{"compound": "methylated amorphous SiO2 (a model of SiOCH), with 2.8 Si-CH3 and 1.4 OH per nm²", "system": "reaction O-H* + Hf(NEtMe)4 → O-Hf(NEtMe)3* + HNEtMe (Hf(NEtMe)4 = tetrakis(ethylmethylamido)hafnium), 1.45 nm² cell", "method": "HSE06-D3(BJ)//r²SCAN+rVV10", "remark": "not checked against measurements; one patch of a glass that a learned potential made; the slab may have a lower form", "reaction energy from the separated reactants to the adsorbed products [eV]": -2.59, "reaction energy from the separated reactants to the separated products [eV]": -1.59, "ΔE_rxn (separated reactants → separated products, surface annealed) [eV]": -1.78, "desorption energy of the gaseous by-product [eV]": 1.00}
{"compound": "hydrogenated amorphous silicon nitride (SiN:H) with 20% H (modelled as Si44N62H26)", "system": "reaction Si-H + H2O → Si-OH + H2 of one molecule with one Si-H bond, mean over 3 typical bonds", "method": "r²SCAN on r²SCAN+rVV10 geometries", "remark": "barely checked against measurements; the glass is a bond-switching model; probably about 0.2 eV too low, to judge by coupled cluster on molecules", "energy of the activated complex relative to the free gas and the bare glass [eV]": 1.74, "barrier height from the molecule's lowest-energy configuration adjacent to the bond [eV]": 2.26}
{"compound": "bare W(110) versus amorphous Si3N4 with surface densities of 4.3 nm⁻² NH2 and 4.3 nm⁻² NH", "system": "initial uptake of HfCl4 after the inhibitor trimethoxy(propyl)silane (100 Pa; a full layer wherever it stays), 10 Pa precursor partial pressure", "method": "transition-state theory on optB88-vdW//r²SCAN+rVV10 (no better than guessing on published processes)", "remark": "r2SCAN+rVV10 missed its lab check on sticking probabilities; first steps on ideal surfaces, not a film's selectivity; one patch of a glass that a learned potential made; the slab has a lower form; this approach missed its lab check on selectivity", "orders of magnitude by which uptake on W(110) is faster than on Si3N4 at 150 °C": 0.0}
{"compound": "tetragonal (P42/nmc) Hf0.25Zr0.75O2 with Ba on 6.25% of the cation sites and compensating vacancies on 3.12% of the O sites", "system": "stress-free, one quasi-random Zr23Hf7Ba2O62 cell", "method": "DFT-LDA", "remark": "not checked against measurements; the tetragonal cell is distorted, and is tetragonal only on average", "min(a_pc, b_pc, c_pc) [Å]": 5.074, "b_pc (a_pc ≤ b_pc ≤ c_pc) [Å]": 5.098, "longest pseudocubic lattice constant [Å]": 5.120}
{"compound": "InGaZnO4 (R3m) with Ti on 25% of the In sites (3.1×10²¹ cm⁻³)", "system": "crystal with Ga and Zn in separate layers, periodic array of neutral dopants, at the undoped r2SCAN lattice, no spin-orbit coupling", "method": "LAK on r²SCAN geometries", "remark": "not checked against measurements; dopant states pin the Fermi level, so the carrier count is an estimate", "electron Fermi energy referenced to the conduction band edge [eV]": 0.603}
{"compound": "electron-impact fragmentation of SbOCl gas into the cation SbO⁺ and the atomic anion Cl⁻", "method": "B2GP-PLYP-D3(BJ)//ωB97X-D3(BJ)", "remark": "not checked against measurements", "thermodynamic threshold energy at 0 K [eV]": 7.80}
{"compound": "isolated neutral Sc–I atom pair", "system": "head-on approach along the lowest potential curve found, at the stated c.m. energy", "method": "scalar-relativistic CCSD(T)", "remark": "not checked against measurements", "apsis of the collision at 1000 eV [Å]": 0.611}
{"compound": "gas-phase reaction SiI3OC(CH3)(CHC(CH3)(O)) → CH3C(O)CHCCH2 + SiI3OH", "method": "r²SCAN+rVV10//PBE0-D3(BJ)", "remark": "the same calculation in ωB97M-V missed its lab check on main-group barriers", "Eyring activation enthalpy at 298 K (single step) [kJ/mol]": 292.8}